First-principles data

formula & symmetry & method & mean atomic volume [A^3/atom] \\
\hline
ZnSn$_{3}$Te$_{4}$ & Pm-3m & PET-MAD-S 1.6 (machine-learned potential) & 30 \\
IrCoAl2 & Fm-3m & MACE-MPA-0 (machine-learned potential) & 13 \\
InGa$_{3}$As$_{4}$ & P-4m2 & DFT (LDA) & 23 \\
C$_{2}$Si & P3m1 & DFT (PBEsol) & 9 \\